| Crystal | Case | Functional | Remark | Result |
|---|---|---|---|---|
| free-standing ZrO₂ slab (parent phase: polar orthorhombic Pca21, orientation: (111), cation layers: 8) | polarization axis c, lattice free to relax in plane, areas based on the as-cleaved geometry, adsorbate-free | r2SCAN+rVV10 | not checked against measurements | lower principal in-plane strain from the bulk's lattice (positive if tensile) -0.85 %; higher principal in-plane strain from the bulk's lattice (positive if tensile) -0.24 % |
| unsupported 8-cation-layer HfO₂ (-101) slab cleaved from the monoclinic P21/c phase | lateral cell dimensions optimized, as-cut areas used, no adsorbates | r2SCAN+rVV10 | not checked against measurements | lower principal in-plane strain from the bulk's lattice (positive if tensile) -2.37 %; higher principal in-plane strain from the bulk's lattice (positive if tensile) 1.39 %; energy gained by relaxing the in-plane lattice 22.1 meV per cation |